Computed values

compound & symmetry & theory & remark & result \\
\hline
orthorhombic TiVO₄ & Pmn2₁, no. 31 & DFT (PBE) & - & net magnetization 0.17 μ_B/atom \\
tetragonal MoCo₂Al & P4/mmm, no. 123 & DFT (PBE) & - & electronic DOS in a window of about ±0.2 eV centered on the Fermi energy 0.514 states/eV per atom; average Fermi velocity 3.741 10⁵ m/s; modulus of rigidity (Hill average) 129.7 GPa; VRH Young's modulus 324.3 GPa; elastic stiffness constant C11 403.3 GPa; elastic stiffness constant C12 104.1 GPa \\
BaTlSiH & P3m1 & PET-OMat-S (machine-learned potential) & without LO-TO splitting & highest Γ-point phonon frequency 732 cm-1 \\
trigonal InAlSb₂ & P3m1, no. 156 & DFT (PBEsol) & - & lowest optical-branch frequency at the BZ center (negative for an imaginary mode) 36.04 cm-1 \\